Computed values

Q: What does r²SCAN+U give for BaNi$_{2}$Sn$_{2}$O$_{7}$ in I4/mmm?
A: The electron mass (in the ab plane) is 0.29 m_e and the electron mass (along c) is 0.38 m_e.

Task: estimate the r²SCAN with spin–orbit coupling result for K$_{3}$ScTe$_{3}$ in C2/m.
Answer: valence spin splitting 0.00 meV, valence spin splitting coefficient α 0.00 eV Å, conduction spin splitting 0.00 meV and conduction spin splitting coefficient α 0.00 eV Å

Q: What does r2SCAN give for V$_{3}$SiC$_{2}$ in P6$_{3}$/mmc (remark: metallic, and in good metals electrons carry most of the heat)?
A: The electronic thermal conductivity by Wiedemann Franz at 300 K is 18 W/(m K), the bulk over shear modulus is 1.80, the longitudinal sound speed is 8.71 km/s, the transverse sound speed is 4.92 km/s, the mean sound speed is 5.47 km/s, the Debye temperature is 745 K and the minimum lattice thermal conductivity is 2.2 W/(m K).

Q: What does r²SCAN+U give for Sr$_{2}$ZnFeO$_{6}$ in Fm-3m?
A: The plasma frequency is 2.13 eV, the rms Fermi velocity is 2.10 ×10⁵ m/s, the resistivity times mean free path is 24.2 ×10⁻¹⁶ Ω m² and the spin polarisation of current is -99 %.

Q: What does r2SCAN give for ScPdGe in P-6m2?
A: The absorption of a small sphere in water (400 to 700 nm) is 17 μm²/μm³ and the absorption of a small sphere in water (700 to 1350 nm) is 3.4 μm²/μm³.

Q: What does r2SCAN give for WFeB$_{2}$ in Amm2 (remark: metallic, and in good metals electrons carry most of the heat)?
A: The bulk over shear modulus is 1.65, the longitudinal sound speed is 6.66 km/s, the transverse sound speed is 3.85 km/s, the mean sound speed is 4.28 km/s, the Debye temperature is 604 K and the minimum lattice thermal conductivity is 1.8 W/(m K).

Q: What does r2SCAN give for Fe4NiGe2 in R-3m?
A: The reflectance (450 nm) is 49 %, the reflectance (550 nm) is 53 %, the reflectance (633 nm) is 53 % and the reflectance (650 nm) is 55 %.

Task: estimate the r2SCAN result for SrIr$_{2}$Si$_{2}$ in I4/mmm.
Answer: elastic constant (C11) 293 GPa, elastic constant (C12) 107 GPa, elastic constant (C13) 57.1 GPa, elastic constant (C33) 124 GPa, elastic constant (C44) 93.6 GPa and elastic constant (C66) 135 GPa

Task: estimate the r²SCAN+rVV10 result for La$_{6}$As$_{4}$P in Cmcm.
Answer: band centre from the Fermi level (filled shells, As 4p) -2.47 eV, electrons per atom (filled shells, P 3p) 3.9 and band centre from the Fermi level (filled shells, P 3p) -2.68 eV

Q: What does r2SCAN give for Y$_{2}$Ni$_{4}$InSi$_{3}$ in P-4m2?
A: The states at the Fermi level per eV per atom of its element (Y 4d) is 0.60, the states at the Fermi level per eV per atom of its element (Ni 3d) is 0.54, the states at the Fermi level per eV per atom of its element (In 5s) is 0.036, the states at the Fermi level per eV per atom of its element (In 5p) is 0.29 and the states at the Fermi level per eV per atom of its element (Si 3p) is 0.34.

Task: estimate the r2SCAN result for La$_{4}$Pb$_{3}$ in I-43d.
Answer: elastic constant (C11) 94.0 GPa, elastic constant (C12) 22.8 GPa and elastic constant (C44) 22.2 GPa

Q: What does r²SCAN+rVV10 give for C$_{4}$H$_{14}$B$_{5}$NO$_{11}$ in P-1?
A: The electrons per atom (filled shells, C 2p) is 2.8, the band centre from the valence band top (filled shells, C 2p) is -4.83 eV, the electrons per atom (filled shells, H 1s) is 0.6, the band centre from the valence band top (filled shells, H 1s) is -5.47 eV, the electrons per atom (filled shells, B 2p) is 1.1 and the band centre from the valence band top (filled shells, B 2p) is -5.35 eV.

Task: estimate the r2SCAN result for TiCu$_{6}$Zn$_{5}$ in Cmmm.
Answer: mean Bader charge (Ti) 1.35 e, mean Bader charge (Cu) -0.33 e and mean Bader charge (Zn) 0.12 e

Task: estimate the r2SCAN result for SrLaCuAlO$_{5}$ in Pbcm.
Answer: mean spins with what they induce (Cu) 0.62 μB

Task: estimate the r2SCAN result for LaIn$_{2}$Ga$_{2}$ in I4/mmm.
Answer: nearest neighbours (Ga–Ga) 2.47 Å, nearest neighbours (In–Ga) 2.83 Å and nearest neighbours (La–Ga) 3.40 Å

Task: estimate the r²SCAN+rVV10 result for Na$_{8}$Sb$_{2}$Se in Immm.
Answer: volume 26.3 Å³/atom